First-principles data

- NiAs-type PtBi (space group P63/mmc), r2SCAN structure: LAK product ρλ of resistivity and mean free path (constant mean free path, along a) 9.14 ×10⁻¹⁶ Ω m², product ρλ of resistivity and mean free path (constant mean free path, along c) 12.3 ×10⁻¹⁶ Ω m², product ρλ of resistivity and mean free path (constant mean free path, from the conductivity's mean over directions) 10.0 ×10⁻¹⁶ Ω m²
- α-Al2O3 (space group R-3c), Se on O's site, net spin 1 μB at charge +5 and 0 μB at charge +4: hybrid DFT (HSE06) (remark: it has rearranged away from the named sites; an unsure charge correction; such barriers missed their lab check, and real ones can be far lower) classical capture barrier from the configuration-coordinate curves (hole capture at charge +4) 0.01 eV, Marcus capture barrier (hole capture at charge +4) 0.01 eV
- a regular O atom near the interface of amorphous HfO2 on amorphous InGa3Zn2O8, 4.0 Å into the amorphous InGa3Zn2O8 from interface 2, total charge +1, reaction: O-H → H on another O, sought towards the channel's middle: DFT (r2SCAN) (remark: one path at one site in one model; may include a change elsewhere in the stack; the products have a lower arrangement; only H's modes are counted, with one too many at the saddle; not checked against measurements) zero-point correction to the forward barrier (with hydrogen) -0.037 eV, zero-point correction to the forward barrier (with deuterium) -0.027 eV, zero-point correction to the reverse barrier (with hydrogen) -0.030 eV, zero-point correction to the reverse barrier (with deuterium) -0.021 eV, zero-point correction to the reaction energy (with hydrogen) -0.008 eV, zero-point correction to the reaction energy (with deuterium) -0.005 eV
- hexagonal gallium mononitride, Ge(Ga)–Nᵢ center, charge 0, atom: N with 1 N at 1.43 Å and 2 Ga at 1.84 Å, part of the defect: r2SCAN ΔSCF (remark: such values missed their lab check) core-level N 1s binding-energy shift (relative to the perfect crystal) -0.50 eV, initial-state part of the N 1s shift (relative to the perfect crystal) -0.81 eV, final-state (screening) part of the N 1s shift (relative to the perfect crystal) 0.31 eV
- HfF⁻ + NH₃⁺ ion-pair channel of gas-phase HfF(NH₃) under electron impact: r2SCAN-D4//ωB97X-D3(BJ) (remark: not checked against measurements) thermochemical threshold energy at 0 K 10.63 eV
- diamond cubic Si (space group Fd-3m), Mg on Si's site, charge -2, no free-carrier scattering, 1e20 defects/cm³: PBEsol (partly with r2SCAN force constants) + T-matrix and Boltzmann transport (remark: the same calculation in r2SCAN missed its lab check on dopants that give free carriers) mean phonon-defect scattering rate from the force-constant change alone (1 THz) 0.32 ns⁻¹, mean phonon-defect scattering rate from the force-constant change alone (1.5 THz) 1.9 ns⁻¹, mean phonon-defect scattering rate from the force-constant change alone (2 THz) 13 ns⁻¹, mean phonon-defect scattering rate from the force-constant change alone (3 THz) 200 ns⁻¹, mean phonon-defect scattering rate from the force-constant change alone (4 THz) 150 ns⁻¹, mean phonon-defect scattering rate from the force-constant change alone (6 THz) 100 ns⁻¹
- amorphous InGaZnO4 of low density (4.75 g/cm³), O atom (bonded to 1 In, 1 Ga and 2 Zn; 3.39 Å from the defect) at interstitial H (charge -1; as a hydroxyl; nearest metals Ga at 2.6 Å, In at 2.9 Å, In at 3.0 Å, Ga at 3.8 Å and Zn at 3.8 Å): DFT (r2SCAN) (remark: not checked against measurements; a learned potential made the glass; metals trap two of the electrons, and in HSE06 such forms are almost never as stable as charge +1; without the cell's charged background, about 0.2 eV higher per unit of positive charge; with the core hole its sign may differ) initial-state O 1s binding-energy shift (relative to its element's mean in the defect-free film) 0.34 eV, initial-state O 1s binding-energy shift (relative to the same atom without the defect) -0.41 eV
- 4H-SiC(0001) with a single fluorine atom chemisorbed on each first-layer Si atom, etch step (*C)3SiF + H(g) → Si-H-C, with the radical bridging the two atoms whose bond has parted (H• breaking the Si-C back bond, from the C side), 0.98 nm² cell: r2SCAN+rVV10 (remark: on the hexagonally stacked one of this polytype's two terraces) highest occupied level of the slab (before the step, relative to vacuum) -8.52 eV, lowest unoccupied level of the slab (before the step, relative to vacuum) -5.75 eV, highest occupied level of the slab (after the step, with any gaseous product gone, relative to vacuum) -6.67 eV, lowest unoccupied level of the slab (after the step, with any gaseous product gone, relative to vacuum) -5.80 eV
- tetragonal (P42/nmc) HfO2 with Ca on 3.12% of the cation sites and compensating vacancies on 1.56% of the O sites, clamped to the polar phase's (111) plane at +2% biaxial strain, in its own lowest orientation, one quasi-random Hf31CaO63 cell: DFT (LDA) (remark: not checked against measurements; the tetragonal cell is distorted, and is tetragonal only on average) calculated band gap (counting any defect levels) 4.06 eV
- scandium trialuminide (Al₃Sc) (space group Pm3̄m, cubic), 1/6[112̄](111) slip, between atomic planes 2.34 Å apart, under 2% tensile biaxial strain in the plane: PBEsol on r2SCAN geometries (remark: not checked against measurements) unstable stacking fault energy (relaxed only along the normal) 573 mJ/m², fault energy after the whole slip (relaxed only along the normal) 531 mJ/m²
- the reaction SiI3OH* → SiI2OH* + I* on Si-terminated tetragonal MoSi2(112): rev-vdW-DF2 (remark: this method missed its lab check) activation barrier from the adsorbed reactant 0.30 eV, energy of the transition state relative to the gas-phase reactant -0.53 eV
- SiO₂ (amorphous), reaction Si-O + H2O → Si-OH + H-O of one molecule with one Si-O bond, at one 1.62 Å bond picked as typical, with the attacked Si bonded to 4 O, and the leaving O to 2 Si at an angle of 128° to the bond: r2SCAN+rVV10 (remark: this method missed its lab check on reaction energies; a learned potential made the glass) free energy of reaction (each gas at 1 bar, 25 °C) 1.05 eV, free energy of reaction (each gas at 1 bar, 400 °C) 1.64 eV, free energy of reaction (each gas at 1 bar, 900 °C) 2.36 eV